First-principles data

Crystal & Symmetry & System & Functional & Remark & Result \\
\hline
(001) iron dititanate surface & Cmcm & 5.0 Å film & r²SCAN+rVV10 & doubtful: it includes the strain energy of another functional's geometry & surface energy 1.56 J m⁻² \\
(001) ZrCoSi surface & Pnma & 10.6 Å film & SG4 & - & electronic density of states near the Fermi level (within about 0.2 eV) 0.878 states/eV per atom \\
(001) NbWMo2C2 surface & P2_1 & 12.1 Å film & r²SCAN+D3(BJ) & - & electronic density of states near the Fermi level (within about 0.2 eV) 0.613 states/eV per atom \\
HfCu2 & P6/mmm & (10-11) surface, 20.1 Å film & HSEsol & doubtful: it includes the strain energy of another functional's geometry & surface energy 1.88 J m⁻² \\
tin ditelluride & C2/m & Se_Te, 1 in 16 & rVV10 & doubtful & substitutional energy -0.17 eV \\
Ta4Nb3V & P4/mmm & - & rev-vdW-DF2 & - & electronic density of states near the Fermi level (within about 0.4 eV) 1.429 states/eV per atom \\
LaZrNbN3 & P2_1/m & - & mBEEF & - & electronic density of states near the Fermi level (within about 0.4 eV) 0.324 states/eV per atom \\
Ca2Mg2SiGe & Imma & - & r2SCAN & - & excess enthalpy over a mechanical mixture of P4/nmm CaMgGe and P4/nmm CaMgSi -0.057 meV atom⁻¹ \\